DFT results

tarbuttite (zinc hydroxyphosphate) by HSE06 => theoretical least direct gap 5.51 eV
MgRuRhH5 (space group #99) by r2SCAN => volume 8.6 Å³ per atom
PbMg2I6 (space group #164) by DD-RSH-CAM with spin-orbit coupling => theoretical excess of the least direct gap over the band gap by DD-RSH-CAM 0.00 eV
Ca5Mg4In (space group #83) by r2SCAN => formation energy -0.19 eV per atom
TiTa3B2N2 (space group #38) by r2SCAN => density 12.42 g/cm³, energy above competing phases 110 meV/atom, cohesive energy 7.47 eV/atom, states at Fermi level 0.31 per eV per atom
Rb2LiCrI6 (space group #164) by r2SCAN+rVV10 => density 4.42 g/cm³, energy above competing phases 11 meV/atom, cohesive energy 2.79 eV/atom
RbMnFeS3 (space group #12) by r2SCAN => density 3.23 g/cm³, energy above competing phases 38 meV/atom, cohesive energy 3.96 eV/atom
ZrNH (space group #64) by r2SCAN => density 4.45 g/cm³, energy above competing phases 87 meV/atom, cohesive energy 5.48 eV/atom
Rb2LiAs7 (space group #8) by HSEsol => net magnetic moment 0.00 μB per atom
AgMn(PO4)2 (space group #12) by r2SCAN+U => largest atomic moment 2.60 μB, magnetisation 0.00 T
URuAs2 (space group P4/nmm) by r2SCAN => net magnetic moment 0.00 μB per atom
CuBrCl (space group #4) by r2SCAN+rVV10 => net magnetic moment 0.00 μB per atom